Computed values

We ran ωB97M-V/SMD//B3LYP-D4 on the second transition state in the aqueous cleavage of the Si-F bond of Si(SiH3)3-F (a cluster model of silicon after a halogen's etch) by NH3 (3 further explicit waters, etchant at 1 mol/L, associative path; at this point: Si-F breaks) and found that its Wiberg bond index of the Si–F bond to the leaving group is 0.15, its intrinsic atomic orbital (IAO) charge on the Si center is 0.46 e and its net atomic charge of the leaving F from IAO population analysis is -0.71 e. When Si-terminated PtSi(011) slab (axes b < a < c) carrying adsorbed CHCHC is calculated with RPBE//rev-vdW-DF2 (remark: the same calculation in rev-vdW-DF2 missed its lab check), the formation energy w.r.t. CH4(g) + H2(g) is 5.69 eV. When gaseous Ti(NMe2)⁻ (triplet, anion of: (dimethylamido)titanium) is calculated with PBE0-D3(BJ)//ωB97X-D3(BJ) (remark: the singlet is spin-contaminated, so the true gap is probably about twice this), the singlet–triplet electronic energy gap (E_S − E_T) is 0.42 eV. We ran r²SCAN-D4/SMD//B3LYP-D4 on the aqueous cleavage of the Si-N bond of SiF3-NH2 (a cluster model of silicon nitride) by F⁻ (3 further explicit waters, etchant at 1 mol/L, associative path) (remark: this method missed its lab check; rough, as its top isn't a saddle; ωB97M-V's Si-N barriers are far below those from measured etch rates) and found that its activation free energy at 25 °C (largest rise from the reactants or any earlier minimum) is 38.2 kJ mol⁻¹ and its log₁₀(k_TST/s⁻¹) per bond (25 °C, [etchant] = 1 M) is 6.1. We ran DLPNO-CCSD(T)/CBS//B3LYP-D4 plus ωB97M-V/SMD solvation with no outer waters and a literature proton hydration energy on the reaction [Ga(C3H4N2)(H2O)5]³⁺ ⇌ [Ga(C3H4N2)(OH)(H2O)4]²⁺ + H⁺ in aqueous solution (ligand, in any protonation state: imidazole) (remark: the same calculation in ωB97M-V/SMD missed its lab check; the method's mean absolute error on like measurements is 4.4 log units) and found that its pKa (25 °C) is -2.7. We ran r²SCAN+rVV10 on the reaction Ta-O + HF → Ta-F + H-O of one molecule with one Ta-O bond in amorphous phase of Ta2O5 (for one 2.01 Å Ta–O bond chosen for its low-energy transition state, attacked Ta coordinated by 5 O, leaving O by 3 Ta, Ta–O–Ta angles 100° and 141° to that bond) (remark: not checked against measurements; a learned potential made the glass; the search is unsure in glasses with a metal) and found that its ΔE(free molecule + empty glass → pre-reaction complex) is -0.70 eV. We ran ωB97M-V//ωB97X-D3(BJ) on the gas-phase dissociative ionization e⁻ + AgCl(PMe3) → AgCl⁺ + PMe3 + 2 e⁻ (remark: not checked against measurements) and found that its E_th (thermochemical, 0 K) is 11.61 eV. We ran LAK on r²SCAN geometries on an O atom (bonded to 1 In, 2 Ga and 1 Zn; 3.53 Å from the defect) at interstitial H (charge -1; as a hydroxyl; nearest metals Ga at 2.4 Å, Ga at 2.5 Å, Zn at 2.5 Å, Ga at 2.8 Å and In at 2.8 Å) in amorphous InGaZnO4 quenched at 3 K/ps (remark: such values missed their lab check; a learned potential made the glass; the structure isn't a minimum in HSE06; metals trap two of the electrons, and in HSE06 such forms are almost never as stable as charge +1; includes a lasting rearrangement of the glass) and found that its ¹⁷O quadrupole coupling constant (C_Q) is -3.96 MHz. We ran r²SCAN+rVV10 on wurtzite AlN with Ti on 8.33% of the cation sites and C on 8.33% of the anion sites (stress-free, one quasi-random Al44Ti4C4N44 cell, single domain) (remark: not checked against measurements) and found that its elastic tensor component C11 is 385 GPa, its elastic tensor component C12 is 144 GPa, its elastic tensor component C13 is 117 GPa, its elastic tensor component C33 is 331 GPa and its elastic tensor component C44 is 118 GPa. When the reaction RuCp2 → C10H9Ru* + H* (dissociative adsorption) on 0.25 ML O(hcp)/Ru(0001) in the (2×2) phase (slab model with a 1.01 nm² lateral cell) is calculated with r²SCAN+rVV10, the zero-point energy correction to the activation energy from the adsorbed state is -0.16 eV, the ΔZPE of the transition state relative to the separated reactants is -0.21 eV, the zero-point correction to E_ads before reaction is -0.05 eV and the ZPE correction to the reaction energy, separated reactants → product is -0.16 eV. When the Co_3 cluster on H-terminated Si0.5Ge0.5(100)-(2×1) (one H per dimer atom) (lowest-energy isomer located, incl. any surface reaction) is calculated with DFT-PBEsol (remark: the same calculation in r2SCAN+rVV10 missed its lab check; an atom lies within the surface; it reacts with the surface, and a lower structure may well be missing; its magnetic state differs between methods), the E_f/atom, referenced to the bulk metal is 1.03 eV and the mean adsorption energy per atom relative to free atoms (positive = exothermic) is 4.79 eV. When an O atom (bonded to 2 Ga and 2 Zn; 3.73 Å from the defect) at an O vacancy holding one H (charge -1; as H on metal; the missing O was bonded to 3 Ga; nearest metals Ga at 1.6 Å, Ga at 1.8 Å, Ga at 2.1 Å, Ga at 3.4 Å and Ga at 3.6 Å) in amorphous indium gallium zinc oxide with an atomic ratio of In:Ga:Zn = 1:3:2 is calculated with LAK on r²SCAN geometries (remark: such values missed their lab check; a learned potential made the glass; metals trap two of the electrons, and in HSE06 such forms are almost never as stable as charge +1), the ¹⁷O quadrupole coupling constant (C_Q) is -3.69 MHz. When (cyclopentadienyl)tris(dimethylamido)hafnium adsorbed on a full inhibitor layer of CF3COOH (bound by CF3COOH + NH2* → C2O2F3* + NH3; 3.4 per nm²), less one molecule per cell, on a-Si3N4 with an areal density of 4.3 per nm² for NH2 and 4.3 per nm² for NH (1.16 nm² of surface per supercell) is calculated with transition-state theory on HSE06-D3(BJ)//r²SCAN+rVV10 (remark: not checked against measurements; one patch of a glass that a learned potential made; the slab has a lower form; with estimated vibrations), the Arrhenius E_a for molecular desorption at 250 °C is 0.83 eV, the decadic logarithm of the molecular desorption rate constant in s⁻¹ at 150 °C is 9.2, the decadic logarithm of the molecular desorption rate constant in s⁻¹ at 250 °C is 11.1 and the decadic logarithm of the molecular desorption rate constant in s⁻¹ at 350 °C is 12.4. When a free-standing (011) film of 8 cation layers cut from polar orthorhombic (Pca21) HfO2 (polar axis c, 1×2 cell, with 1 × (O²⁻ added on the positive face and O²⁻ taken off on the negative face) per 74 Å² cell) is calculated with r²SCAN on r²SCAN+rVV10 geometries (remark: not checked against measurements; rough, as the bare film leaves this phase), the energy of the modified slab minus that of the bare slab, per pair of charges added to the faces is 2.135 eV. We ran HSE06-D3(BJ)//r²SCAN+rVV10 on the reaction Ge2H6(g) → GeH3* + GeH3* (dissociative adsorption) at the two atoms of one dimer (bare Ge and bare Ge) on Ge(001)-(2×1):Cl surface, apart from the reacting sites (slab model with a 2.56 nm² lateral cell) (remark: not checked against measurements) and found that its pre-reaction adsorption energy, negative when bound is -1.00 eV and its reaction energy relative to the separated reactants is -2.43 eV. We ran DFT-PBEsol on interstitial F (F(i)) diffusion in aluminum in Fm-3m (path: the lowest for long-range travel) (remark: this method missed its lab check) and found that its energy barrier to migration with the cell volume changed hydrostatically by -1.5% is 0.514 eV, its energy barrier to migration with the cell volume changed hydrostatically by +1.5% is 0.458 eV, its E_m at -2% biaxial (111) in-plane strain, most favourable orientation is 0.473 eV, its E_m at +2% biaxial (111) in-plane strain, most favourable orientation is 0.434 eV, its diffusion barrier for the most favourable orientation under uniaxial [100] loading, strain -1% is 0.488 eV and its diffusion barrier for the most favourable orientation under uniaxial [100] loading, strain +1% is 0.473 eV. When gallium phosphide in F-43m (under uniaxial tension along [100], all other stress components relaxed) is calculated with DFT (r2SCAN), the ΔV/V_0 at 1% tensile strain is 0.4 %, the ΔV/V_0 at 2.5% tensile strain is 1.0 %, the ΔV/V_0 at 5% tensile strain is 2.2 %, the ΔV/V_0 at 7.5% tensile strain is 3.4 %, the ΔV/V_0 at 10% tensile strain is 4.8 % and the ΔV/V_0 at 12.5% tensile strain is 6.2 %. We ran HSE06 on r²SCAN geometries on a Ga atom (bonded to 4 O; 3.14 Å from the defect) at an O vacancy holding one H (charge -1; as H on metal; the missing O was bonded to 1 In, 2 Ga and 1 Zn; nearest metals Zn at 1.8 Å, In at 2.2 Å, Ga at 2.4 Å, Ga at 3.1 Å and Zn at 3.4 Å) in amorphous indium gallium zinc oxide with an atomic ratio of In:Ga:Zn = 1:2:1 (remark: such values missed their lab check; a learned potential made the glass; it may ionize in a larger cell; metals trap two of the electrons, and in HSE06 such forms are almost never as stable as charge +1; the sign means little, as η is near 1) and found that its C_Q(⁷¹Ga) is 15.0 MHz. We ran CCSD(T)//ωB97X-D3(BJ) on the gas-phase DEA channel Mo(CO)(NH3) + e⁻ → Mo(NH3)⁻ + CO (remark: not checked against measurements) and found that its E_th (thermochemical, 0 K) is 0.81 eV. We ran ωB97M-V//r²SCAN+rVV10 on the reaction Al* + F* + HI(g) → AlI* + HF(g) at a top Al atom (originally bonded to 4 F and 2 O) on amorphous AlOF (in a rebuilt form of the surface, 1.39 nm² cell) (remark: not checked against measurements; one site of one small amorphous model) and found that its reaction energy of ligand uptake is 0.25 eV. We ran rev-vdW-DF2 on scission of surface-bound CHOH into surface-bound CH and OH on Ir(211) (remark: not checked against measurements) and found that its surface reaction energy ΔE, each adsorbate in its own cell is -0.69 eV. We ran rev-vdW-DF2 on r²SCAN+rVV10 geometries on one K atom on free-standing monolayer 1H-WSe2 with two neighbouring empty Se columns (remark: the same calculation in r2SCAN+rVV10 missed its lab check) and found that its binding strength at the deepest site, measured from the isolated atom (positive if bound) is 2.36 eV, its relative energy of the permeation transition state (reference: isolated atom) is 0.01 eV, its ΔE_min (ref. adatom on pristine sheet) is -1.47 eV and its relative energy of the pass-through transition state (zero: adatom on pristine sheet) is 0.91 eV. When a C atom (bonded to 3 H and C; one of 2 alike) of gaseous bis(ethylcyclopentadienyl)magnesium (Mg(EtCp)2) (isolated molecular species) is calculated with PBEsol ΔSCF on r²SCAN+rVV10 geometries (remark: its lab check passed, but lacked some of these elements), the carbon 1s ionisation energy referred to the vacuum level and calibrated against one measured line is 290.29 eV and the C 1s core-level shift with respect to C bound to 4 H atoms in gaseous CH4 is -0.55 eV. We ran scalar-relativistic r²SCAN on the isolated neutral Fe–Hg diatomic system (spin-polarized (unrestricted), lowest state found) and found that its ⟨S²⟩ at 0.8 Å is 0.00, its ⟨S²⟩ at 0.9 Å is 0.00, its ⟨S²⟩ at 1 Å is 0.67, its ⟨S²⟩ at 1.1 Å is 6.01, its ⟨S²⟩ at 1.2 Å is 6.01 and its ⟨S²⟩ at 1.3 Å is 6.01.